gas-phase ion-pair formation e⁻ + MoCpBr2 → MoBr2⁻ + Cp⁺ + e⁻; CCSD(T)//ωB97X-D3(BJ) (remark: not checked against measurements; a large triples correction); 0 K thermochemical limit for the reaction: 9.74 eV
the gas-phase dissociative electron attachment e⁻ + GeHEt3 → GeEt3⁻ + H; CCSD(T)//ωB97X-D3(BJ) (remark: not checked against measurements); 0 K thermochemical limit for the reaction: 2.30 eV
gas-phase DI process e⁻ + Cr(C6H6)(CO)3 → 2e⁻ + Cr(C6H6)(CO)2⁺ + CO; B2GP-PLYP-D3(BJ)//ωB97X-D3(BJ) (remark: not checked against measurements; the double hybrid and the other functionals disagree; spin-contaminated); 0 K thermochemical limit for the reaction: 9.77 eV
gas-phase ion-pair formation e⁻ + MnCp(CO)2(OH2) → Mn(CO)2(OH2)⁺ + Cp⁻ + e⁻; ωB97M-V//ωB97X-D3(BJ) (remark: not checked against measurements); 0 K thermochemical limit for the reaction: 7.41 eV
the gas-phase dissociative electron attachment e⁻ + V(NtBu)F3 → V(NtBu)F2⁻ + F; r2SCAN-D4//ωB97X-D3(BJ) (remark: not checked against measurements); 0 K thermochemical limit for the reaction: 3.93 eV
gas-phase dissociative ionization e⁻ + Cr(CO)4(NCMe) → Cr(CO)4 + MeCN⁺ + 2 e⁻, NCMe: acetonitrile; B2GP-PLYP-D3(BJ)//ωB97X-D3(BJ) (remark: not checked against measurements); 0 K thermochemical limit for the reaction: 13.72 eV
gas-phase dissociative ionization e⁻ + CoCp(PF3) → CoCp + PF3⁺ + 2 e⁻; B2GP-PLYP-D3(BJ)//ωB97X-D3(BJ) (remark: not checked against measurements); 0 K thermochemical limit for the reaction: 13.27 eV
gas-phase ion-pair formation e⁻ + Co(SiH3)(CO)4 → Co(SiH3)(CO)3⁻ (rearranged) + CO⁺ + e⁻; r2SCAN-D4//ωB97X-D3(BJ) (remark: not checked against measurements; the double hybrid and the other functionals disagree); 0 K thermochemical limit for the reaction: 13.23 eV
gas-phase dissociative ionization e⁻ + WO2Et2 → WO2Et⁺ + C2H5 + 2 e⁻; CCSD(T)//ωB97X-D3(BJ) (remark: not checked against measurements); 0 K thermochemical limit for the reaction: 11.38 eV